DFT results

We ran r2SCAN+rVV10 on r2SCAN geometries on one impact of a neutral 25 eV He atom on H-terminated Si(100)-(2×1) (one H per dimer atom) (normal incidence, aimed 0.1 Å from the highest Si atom, on a line passing 0.58 Å from an H 1.4 Å above the top and 0.10 Å from an Si at the top, slab at 0 K) (remark: not checked against measurements; a longer run might end differently; one trajectory, not a mean) and found that its net energy change of the relaxed slab plus any departed species at rest, relative to the pristine slab and the free projectile is 3.50 eV.